With SevenNet-0 (machine-learned potential), we obtain for HfN (P6_3/mmc) a formation enthalpy of -1.8 eV/atom. In the lab, HfN (B1, Fm-3m) shows a formation enthalpy of -88.2 kcal/mol (298 K). Calculations on In3ScTe4 (I-42m) with MACE-MPA-0 (machine-learned potential) yield a formation enthalpy of -0.5 eV/atom. With SevenNet-0 (machine-learned potential), we obtain for LiF (Fm-3m) a formation enthalpy of -2.9 eV/atom. When it is measured, the formation enthalpy is -147.45 kcal/mol (single crystal, 298.15 K). With PBEsol, we obtain for Cd2Zn2SSeTe2 (Pmm2) a formation enthalpy of -0.5 eV/atom.